Simulation summary

- rock-salt strontium monoxide (space group #225): DFT-LDA formation energy from the elements -3.08 eV atom⁻¹; vs expt.: formation enthalpy = -141 kcal/mol, or -3.06 eV/atom (rock salt)
- NaBiS2 (space group R-3m): r2SCAN meta-GGA formation energy from the elements -0.88 eV atom⁻¹
- Ga1 Li1 N4 Si2 (space group #6): r2SCAN meta-GGA formation energy from the elements -1.04 eV atom⁻¹
- fluorite-type PtSn2 (space group #225): r2SCAN+rVV10 formation energy from the elements -0.45 eV atom⁻¹